First-principles data

Compound & Space group & Functional & Result \\
\hline
ThOs$_{2}$Ge$_{2}$ (001) surface & I4/mmm & r²SCAN & surface formation energy 1.35 J m⁻² \\
ZnRh$_{2}$O$_{4}$ & Fd$\bar{3}$m & a fit to the RPA's screening (on r2SCAN's bands) & screening wave vector 1.45 Å⁻¹ \\